First-principles data

Nb4InZnC2 (P-6m2) by MACE-MPA-0 (machine-learned potential) -> C44 81.80 GPa, isotropic Poisson ratio (VRH) 0.287, polycrystalline P-wave velocity 5.770 km s⁻¹, v_t (polycrystal) 3.152 km s⁻¹, Debye characteristic temperature from elastic data 419.1 K
K6S2Se (I4/mmm) by PET-OMat-S (machine-learned potential) -> C44 7.30 GPa, isotropic Poisson ratio (VRH) 0.286, polycrystalline P-wave velocity 3.771 km s⁻¹, v_t (polycrystal) 2.063 km s⁻¹, Debye characteristic temperature from elastic data 207.3 K
LiCuC2 (P4/mmm) by HSE06 -> C44 3.05 GPa, isotropic Poisson ratio (VRH) 0.294
Pt3Ag5 (R-3m) by PBEsol -> C44 36.71 GPa, isotropic Poisson ratio (VRH) 0.366, polycrystalline P-wave velocity 4.080 km s⁻¹, v_t (polycrystal) 1.873 km s⁻¹, Debye characteristic temperature from elastic data 250.2 K
LiBiH6 (P312) by PET-MAD-S 1.6 (machine-learned potential) -> C44 14.93 GPa, isotropic Poisson ratio (VRH) 0.253, polycrystalline P-wave velocity 2.911 km s⁻¹, v_t (polycrystal) 1.675 km s⁻¹, Debye characteristic temperature from elastic data 250.0 K
SrSiAs2 (I-42d) by PET-OMat-S (machine-learned potential) -> C44 16.88 GPa, isotropic Poisson ratio (VRH) 0.331, polycrystalline P-wave velocity 3.922 km s⁻¹, v_t (polycrystal) 1.973 km s⁻¹, Debye characteristic temperature from elastic data 222.4 K
HgZnSeTe (R3m) by PBEsol -> C44 16.00 GPa, isotropic Poisson ratio (VRH) 0.344, polycrystalline P-wave velocity 3.189 km s⁻¹, v_t (polycrystal) 1.554 km s⁻¹, Debye characteristic temperature from elastic data 170.7 K
K4BeBi2 (R-3m) by PET-OMat-S (machine-learned potential) -> C44 1.70 GPa, highest zone-center phonon frequency of the computed cell 639.3 cm⁻¹, isotropic Poisson ratio (VRH) 0.359, polycrystalline P-wave velocity 2.277 km s⁻¹, v_t (polycrystal) 1.068 km s⁻¹, Debye characteristic temperature from elastic data 101.8 K
Mg2LaPt2 (I4/mmm) by PET-OMat-S (machine-learned potential) -> C44 14.72 GPa, isotropic Poisson ratio (VRH) 0.385, polycrystalline P-wave velocity 3.524 km s⁻¹, v_t (polycrystal) 1.524 km s⁻¹, Debye characteristic temperature from elastic data 184.5 K
InGa3PSb3 (R3m) by PET-OMat-S (machine-learned potential) -> C44 24.42 GPa, isotropic Poisson ratio (VRH) 0.259, hardness (Vickers, empirical estimate) 4.047 GPa, polycrystalline P-wave velocity 4.006 km s⁻¹, v_t (polycrystal) 2.284 km s⁻¹, Debye characteristic temperature from elastic data 245.7 K
TeO3 (R-3c), at 6 GPa by r2SCAN -> C44 199.0 GPa, isotropic Poisson ratio (VRH) 0.165, polycrystalline P-wave velocity 6.840 km s⁻¹, v_t (polycrystal) 4.332 km s⁻¹, Debye characteristic temperature from elastic data 639.5 K
NbPd (P4/nmm) by LDA -> C44 95.94 GPa
MgGePAs (R3m) by PET-OMat-S (machine-learned potential) -> C44 18.79 GPa, isotropic Poisson ratio (VRH) 0.308, polycrystalline P-wave velocity 4.750 km s⁻¹, v_t (polycrystal) 2.502 km s⁻¹, Debye characteristic temperature from elastic data 286.1 K
NiLiZn5 (P4/mmm) by MACE-MPA-0 (machine-learned potential) -> C44 28.01 GPa, isotropic Poisson ratio (VRH) 0.363, polycrystalline P-wave velocity 4.058 km s⁻¹, v_t (polycrystal) 1.883 km s⁻¹, Debye characteristic temperature from elastic data 257.5 K
Sr2AuAs (R-3m) by PET-OMat-S (machine-learned potential) -> C44 23.04 GPa, isotropic Poisson ratio (VRH) 0.243, polycrystalline P-wave velocity 3.059 km s⁻¹, v_t (polycrystal) 1.782 km s⁻¹, Debye characteristic temperature from elastic data 182.8 K
TiPd4 (I4/m) by PET-MAD-S 1.6 (machine-learned potential) -> C44 84.62 GPa, isotropic Poisson ratio (VRH) 0.341, polycrystalline P-wave velocity 4.750 km s⁻¹, v_t (polycrystal) 2.336 km s⁻¹, Debye characteristic temperature from elastic data 316.7 K